Computed values

We ran HSE06 hybrid DFT on the C_{O}-Si_{Al} complex in α-Al2O3 (charge +2, spin 1/2, about C1 symmetry, nucleus: Al with 6 O at 1.83 to 2.01 Å, 2.95 Å from the atom with the most spin) (remark: the isotropic part lacks core polarization) and found that its aluminum-27 A-tensor principal value closest to zero is 13.8 MHz, its intermediate-magnitude principal value of the ²⁷Al hyperfine tensor is 14.5 MHz and its largest-magnitude principal value of the ²⁷Al hyperfine tensor is 19.0 MHz.